{"formula": "orthorhombic Mn3P4", "sg": "Immm, orthorhombic", "xc": "TASK", "magnetic moment [μB per atom]": 1.29}
{"formula": "rhombohedral Cr4TiC5", "sg": "R-3m, rhombohedral", "xc": "PBEsol", "magnetic moment [μB per atom]": 0.37}
{"formula": "NbFe2Co8", "sg": "C2/m", "xc": "BEEF-vdW", "magnetic moment [μB per atom]": 1.32}
{"formula": "tetragonal NpCuPO", "sg": "P4/nmm, tetragonal", "xc": "LDA", "magnetic moment [μB per atom]": 0.76}
{"formula": "FeSi-type chromium monogermanide", "case": "external pressure of 3 GPa", "xc": "TASK", "magnetic moment [μB per atom]": 0.99}
{"formula": "monoclinic Ta2MnSe4", "sg": "C2/m, monoclinic", "case": "120° spin-spiral state", "xc": "LDA", "magnetic moment [μB per atom]": 0.00}
{"formula": "monoclinic Cu2MnSiS3Se", "sg": "Cm, monoclinic", "case": "external pressure of 2.5 GPa", "xc": "PBEsol", "magnetic moment [μB per atom]": 0.62}
{"formula": "TaTiVSnS8", "sg": "P2/m", "xc": "rev-vdW-DF2", "magnetic moment [μB per atom]": 0.13}
{"formula": "tetragonal ErZrBi", "sg": "P4/nmm, tetragonal", "xc": "r2SCAN+SOC", "magnetic moment [μB per atom]": 0.90}
{"formula": "rhombohedral Hf3VTe8", "sg": "R-3m, rhombohedral", "xc": "r2SCAN+D3(BJ)", "remark": "doubtful", "magnetic moment [μB per atom]": 0.14}
{"formula": "tetragonal V3Fe4", "sg": "I4/mmm, tetragonal", "case": "+2% (001) biaxial strain, out-of-plane dimension fixed", "xc": "r2SCAN", "remark": "doubtful", "magnetic moment [μB per atom]": 0.90}
{"formula": "trigonal Ba2CoZnO2S2", "sg": "P3m1, trigonal", "case": "(0001) biaxial strain, ε = +2.4%", "xc": "HSE06", "magnetic moment [μB per atom]": 0.38}
{"formula": "Sc8Mn3SnN2", "sg": "Amm2", "xc": "HISS", "magnetic moment [μB per atom]": 0.62}
{"formula": "cubic ScTiMn4", "sg": "F-43m, cubic", "case": "up-up-down-down spin configuration", "xc": "MS-PBEl", "magnetic moment [μB per atom]": 0.00}
{"formula": "orthorhombic Fe4CoPt3B4", "sg": "Amm2, orthorhombic", "xc": "SOGGA", "magnetic moment [μB per atom]": 0.87}
{"formula": "MnPtGa2", "sg": "P4/mmm", "xc": "MS2", "remark": "not the ground state", "magnetic moment [μB per atom]": 0.60}
{"formula": "tetragonal Lu2IrCo", "sg": "P4/mmm, tetragonal", "xc": "r2SCAN+SOC", "magnetic moment [μB per atom]": 0.14}
{"formula": "tetragonal Mn2FeGe", "sg": "P4/mmm, tetragonal", "xc": "LDA", "magnetic moment [μB per atom]": 1.41}
{"formula": "tetragonal MnRhAu", "sg": "P4/nmm, tetragonal", "xc": "rMS-RPBEl", "magnetic moment [μB per atom]": 1.30}
{"formula": "hexagonal UCoAl4", "sg": "P-62m, hexagonal", "xc": "LDA", "magnetic moment [μB per atom]": 0.21}
{"formula": "orthorhombic Mn3Co4Al", "sg": "Cmmm, orthorhombic", "case": "(001) biaxial strain, ε = +2.25%", "xc": "PBEsol", "magnetic moment [μB per atom]": 1.51}
{"formula": "rhombohedral La2VNiO6", "sg": "R-3, rhombohedral", "case": "+1% (0001) biaxial strain, out-of-plane dimension fixed", "xc": "r2SCAN", "remark": "not the ground state", "magnetic moment [μB per atom]": 0.30}
{"formula": "PdNi2Zn", "sg": "P4/mmm", "xc": "AM05", "magnetic moment [μB per atom]": 0.28}
{"formula": "tetragonal CrAu5As", "sg": "P4/mmm, tetragonal", "xc": "PBEsol", "remark": "not the ground state", "magnetic moment [μB per atom]": 0.58}
{"formula": "hexagonal Gd2RuIn", "sg": "P63cm, hexagonal", "xc": "PBE+U", "magnetic moment [μB per atom]": 3.63}
{"formula": "W2Co8NiGa", "sg": "P3m1", "xc": "TM", "magnetic moment [μB per atom]": 0.79}
{"formula": "C4H12CuN2O6", "sg": "C2/c", "xc": "r2SCAN+D3(BJ)", "magnetic moment [μB per atom]": 0.04}
{"formula": "CoFeBi2O8", "sg": "Cmmm", "xc": "LAK", "magnetic moment [μB per atom]": 0.44}
{"formula": "orthorhombic MoTlO4", "sg": "Cmmm, orthorhombic", "xc": "MS2", "magnetic moment [μB per atom]": 0.17}
{"formula": "tetragonal Fe2AuPdNi4", "sg": "P4/mmm, tetragonal", "xc": "BEEF-vdW", "magnetic moment [μB per atom]": 1.11}
{"formula": "rhombohedral Sr2CuGe", "sg": "R3m, rhombohedral", "xc": "PBEsol", "remark": "doubtful: two programs disagree under PBEsol", "magnetic moment [μB per atom]": 0.07}
{"formula": "trigonal Sr3RuFe2O9", "sg": "P-3m1, trigonal", "case": "+1% (11-20) biaxial strain, out-of-plane dimension fixed", "xc": "PBEsol", "magnetic moment [μB per atom]": 0.66}